CCSD(T)//PBE0-D3(BJ) predicts that the gas-phase reaction AlH2(NEt2) → AlH2 + NEt2 (remark: not checked against measurements) has a bond dissociation enthalpy at 298 K of 397.8 kJ/mol. CCSD(T)//PBE0-D3(BJ) predicts that the gas-phase reaction RuCpH(CO)2 → RuCpH(CO) + CO has a bond dissociation enthalpy at 298 K of 240.8 kJ/mol. ωB97M-V//PBE0-D3(BJ) predicts that the gas-phase reaction GeMe3(OSiH3) → GeMe3 + OSiH3 (remark: not checked against measurements) has a bond dissociation enthalpy at 298 K of 464.3 kJ/mol, a Gibbs energy of reaction at 298 K and 1 bar of 417 kJ/mol, a Gibbs energy of reaction at 500 K and 1 bar of 382 kJ/mol and a Gibbs energy of reaction at 700 K and 1 bar of 348 kJ/mol. ωB97M(2)//PBE0-D3(BJ) predicts that the gas-phase reaction MnCp(CO)2(thf) → MnCp(CO)2 + THF (thf: tetrahydrofuran) (remark: this method missed its lab check; far from the other functionals; a ground state's spin is unsure) has a bond dissociation enthalpy at 298 K of 163.6 kJ/mol. ωB97M-V//PBE0-D3(BJ) predicts that the gas-phase reaction IrCp(C4H6) → IrCp + butadiene (C4H6: butadiene) (remark: not checked against measurements) has a bond dissociation enthalpy at 298 K of 450.8 kJ/mol, a Gibbs energy of reaction at 298 K and 1 bar of 388 kJ/mol, a Gibbs energy of reaction at 500 K and 1 bar of 344 kJ/mol and a Gibbs energy of reaction at 700 K and 1 bar of 302 kJ/mol. ωB97M(2)//PBE0-D3(BJ) predicts that the gas-phase reaction Ru(CO)4(PH3) → Ru(CO)3(PH3) + CO (remark: this method missed its lab check) has a bond dissociation enthalpy at 298 K of 139.1 kJ/mol. r²SCAN-D4//PBE0-D3(BJ) predicts that the gas-phase reaction ZnCl(StBu) → ZnCl + StBu (remark: not checked against measurements) has a bond dissociation enthalpy at 298 K of 322.5 kJ/mol. r²SCAN-D4//PBE0-D3(BJ) gives the gas-phase reaction Hf(NH2)2(NMe2)2 → Hf(NH2)(NMe2)2 + NH2 (remark: not checked against measurements) a bond dissociation enthalpy at 298 K of 418.8 kJ/mol. PBE0-D3(BJ) predicts that the gas-phase reaction In(acac) → In + acac (acac: acetylacetonato) (remark: not checked against measurements; spin-orbit coupling is treated only roughly) has a bond dissociation enthalpy at 298 K of 366.9 kJ/mol and a reaction entropy at 298 K and 1 bar of 141 J/(mol K). PBE0-D3(BJ) gives the gas-phase reaction Mo(CO)5(NMe3) → Mo(CO)5 + NMe3 (remark: this method missed its lab check) a bond dissociation enthalpy at 298 K of 126.3 kJ/mol and a reaction entropy at 298 K and 1 bar of 157 J/(mol K). CCSD(T)//PBE0-D3(BJ) predicts that the gas-phase reaction ReCl3 → ReCl2 + Cl (remark: a ground state's spin is unsure) has a bond dissociation enthalpy at 298 K of 300.3 kJ/mol. ωB97M-V//PBE0-D3(BJ) predicts that the gas-phase reaction Ti(NMe2)3(iPr-amd) → Ti(NMe2)3 + iPr-amd (iPr-amd: N,N'-diisopropylacetamidinato) (remark: not checked against measurements) has a bond dissociation enthalpy at 298 K of 370.7 kJ/mol, a Gibbs energy of reaction at 298 K and 1 bar of 302 kJ/mol, a Gibbs energy of reaction at 500 K and 1 bar of 254 kJ/mol and a Gibbs energy of reaction at 700 K and 1 bar of 208 kJ/mol. PBE0-D3(BJ) gives the gas-phase reaction Ba(iPrCp)2 → Ba(iPrCp) + iPrCp (remark: not checked against measurements) a bond dissociation enthalpy at 298 K of 360.8 kJ/mol and a reaction entropy at 298 K and 1 bar of 210 J/(mol K). r²SCAN-D4//PBE0-D3(BJ) predicts that the gas-phase reaction MoI5 → MoI4 + I has a bond dissociation enthalpy at 298 K of 69.5 kJ/mol. r²SCAN-D4//PBE0-D3(BJ) gives the gas-phase reaction AuCl(C2Me2) → AuCl + butyne (C2Me2: 2-butyne, butyne: 2-butyne) (remark: this method missed its lab check) a bond dissociation enthalpy at 298 K of 220.5 kJ/mol. r²SCAN-D4//PBE0-D3(BJ) predicts that the gas-phase reaction ZrF2(OH)2 → ZrF2(OH) + OH (remark: not checked against measurements) has a bond dissociation enthalpy at 298 K of 520.6 kJ/mol.